Sr$_4$I$_5$F$_3$ in P$\bar{6}$2m by DFT-r2SCAN → mass per unit volume 4.86 g/cm3, energy relative to competing phases 99 meV per atom, E$_{coh}$ per atom 4.09 eV atom⁻¹
V$_2$Pd$_2$Ga in I4/mmm by DFT-PBE → mass per unit volume 8.87 g/cm3, energy relative to competing phases 91 meV per atom, E$_{coh}$ per atom 4.45 eV atom⁻¹, electronic DOS g(E$_F$) 0.86 per eV per atom